DFT results

With r2SCAN meta-GGA, we obtain for a C–H defect pair (C(O)–H(i)) in polar orthorhombic HfO2 (space group Pca21, no. 29) (charge -3, at a 4-fold site of O, C1 symmetry, atom: the defect's H, with 3 Hf and 5 O as neighbours) an on-site force constant along the stiffest axis (all other atoms fixed) of 8.40 eV/Å², an on-site force constant along the intermediate principal axis (all other atoms fixed) of 5.91 eV/Å², an on-site force constant along the softest direction (all other atoms fixed) of 4.01 eV/Å² and a decrease in harmonic zero-point energy on replacing hydrogen with deuterium of 68 meV.

Calculations on a Hf–O defect pair (Hf(Si)–O(i)) in alpha-quartz SiO2 (charge 0, C1 symmetry, atom: the defect's O, with 1 O and 1 Hf as neighbours) with r2SCAN meta-GGA yield an on-site force constant along the stiffest axis (all other atoms fixed) of 24.9 eV/Å², an on-site force constant along the intermediate principal axis (all other atoms fixed) of 16.8 eV/Å² and an on-site force constant along the softest direction (all other atoms fixed) of 1.50 eV/Å².

Calculations on P on Si's site next to interstitial H in beta-Si3N4 (space group P63/m) (charge -2, C1 symmetry, atom: the defect's H, with 1 N as neighbours) with r2SCAN meta-GGA yield an on-site force constant along the stiffest axis (all other atoms fixed) of 38.3 eV/Å², an on-site force constant along the intermediate principal axis (all other atoms fixed) of 4.69 eV/Å², an on-site force constant along the softest direction (all other atoms fixed) of 1.59 eV/Å² and a decrease in harmonic zero-point energy on replacing hydrogen with deuterium of 88 meV.

With r2SCAN meta-GGA, we obtain for an As–F defect pair (As(Si)–F(i)) in c-Si (charge 0, C3v symmetry, atom: the defect's F, with 1 Si as neighbours) an on-site force constant along the stiffest axis (all other atoms fixed) of 12.0 eV/Å², an on-site force constant along the intermediate principal axis (all other atoms fixed) of 4.61 eV/Å² and an on-site force constant along the softest direction (all other atoms fixed) of 4.54 eV/Å².